DFT results

[harmonic transition-state theory on rev-vdW-DF2] the reaction C2H4* → CH2CH* + H* on Ru(0001) precovered with 9.8 CH per nm², 1.02 nm² cell (remark: this method missed its lab check on clean surfaces' barriers): log10 kf(200 °C) in s⁻¹ = 8.7, log10 kf(300 °C) in s⁻¹ = 9.5, log10 kf(400 °C) in s⁻¹ = 10.0, log10 of the reverse rate constant in s⁻¹ at 300 °C, per site at unit coverages = 5.9